Calculated properties

Task: estimate the r2SCAN+rVV10 result for a Zr atom (in C9H17N2Zr; bonded to H, 2 N and 6 C, and to 3 O of the surface) of the adsorbed product of the step O-H* + ZrCp(NMe2)3 → O-Zr(C5H5)(NMe2)2* + HNMe2 on OH-terminated m-HfO2(001) (7.6 bridging OH nm⁻²) (surface coverage 0.95 nm⁻²) (remark: the product may have lower forms).
Answer: longest bond length Zr-O (to the surface) 2.20 Å and height above the adsorbate-free surface's top heavy atom 1.2 Å